Calculated properties

compound & symmetry & system & method & remark & γ$_{surf}$ [J m⁻²] \\
\hline
Ra2GeO4 & I4/mmm & (001) surface, 13.3 Å film & HISS & doubtful: it includes the strain energy of another functional's geometry & 0.22 \\
(010) Rb$_2$Cu$_2$ZrS$_4$ surface & C2/m, monoclinic & thickness t = 3.8 Å & SevenNet-l3i5 (machine-learned potential) & - & 0.17 \\
(010) EuIrSn$_2$ surface & Cmcm, orthorhombic & thickness t = 16.5 Å & PBEsol & - & 0.82 \\
(110) Fe$_5$Pt$_2$Pd$_2$Ni surface & P4mm, tetragonal & thickness t = 3.7 Å & EAM (force field) & - & 2.12 \\
(10$\bar{1}$0) BaNi$_2$Ge surface & P6$_3$/mmc, hexagonal & thickness t = 10.7 Å & BEEF-vdW & doubtful: it includes the strain energy of another functional's geometry & 1.11 \\
(10$\bar{1}$0) MgLaRu surface & P$\bar{6}$2m, hexagonal & thickness t = 18.8 Å & PBEsol & - & 0.95 \\
(001) Co$_4$InS$_8$ surface & F$\bar{4}$3m, cubic & thickness t = 9.6 Å & PBEsol & - & 0.36 \\
(110) CuAl$_5$ surface & Pmmm, orthorhombic & thickness t = 9.0 Å & HSE06 & doubtful: it includes the strain energy of another functional's geometry & 0.85 \\
Fe3As & P63/mmc & (0001) surface, 4.2 Å film & MACE-MPA-0 (machine-learned potential) & - & 1.15 \\
(010) ordered LaGa$_{0.5}$Al$_{2.5}$ surface & Amm2, orthorhombic & thickness t = 16.5 Å & HSE06 & doubtful: it includes the strain energy of another functional's geometry & 1.22 \\
(110) AuSb surface & Fm$\bar{3}$m, cubic & thickness t = 10.0 Å & PBEsol & - & 0.77 \\
VCo4Ga3 & I4/mmm & (100) surface, 6.0 Å film & MACE-MPA-0 (machine-learned potential) & - & 1.64 \\
(001) Pd$_5$Ag$_2$ surface & C2/c, monoclinic & thickness t = 10.7 Å & EAM (force field) & - & 1.61 \\
(010) Ti$_6$O surface & Cmmm, orthorhombic & thickness t = 12.2 Å & WC & doubtful: it includes the strain energy of another functional's geometry & 2.88 \\
RuCo2Ni3Al6 & P2/m & (100) surface, 12.1 Å film & PBEsol & - & 2.18 \\
(001) ZrTa$_8$Nb$_2$ surface & C2/m, monoclinic & thickness t = 7.1 Å & r2SCAN & - & 2.72 \\
(101) Sc$_3$Ir$_2$Sn surface & P4/mmm, tetragonal & thickness t = 9.0 Å & HSE06 & doubtful: it includes the strain energy of another functional's geometry & 1.68 \\
(110) zircon-type PrCrO$_4$ surface & - & thickness t = 5.1 Å & SOGGA & doubtful: it includes the strain energy of another functional's geometry & 0.66 \\
(11$\bar{2}$0) TiMo$_2$SiC$_4$ surface & P3m1, trigonal & thickness t = 8.3 Å & PET-OMAD-S (machine-learned potential) & - & 1.95 \\
(100) CdZn$_4$SSe$_4$ surface & I$\bar{4}$m2, tetragonal & thickness t = 4.0 Å & r2SCAN & - & 0.34 \\
(100) In$_3$P$_2$As surface & C2, monoclinic & thickness t = 6.3 Å & r2SCAN+D3(BJ) & - & 0.83 \\
(100) Pb$_4$SnS$_3$Se$_2$ surface & Imm2, orthorhombic & thickness t = 8.4 Å & HSE06 & - & 0.17 \\
Sr2Ca & I4/mmm & (110) surface, 5.8 Å film & r2SCAN & - & 0.39 \\
(101) Mg$_2$Y$_3$Sc surface & P4/mmm, tetragonal & thickness t = 10.4 Å & HSE06 & doubtful: it includes the strain energy of another functional's geometry & 1.06 \\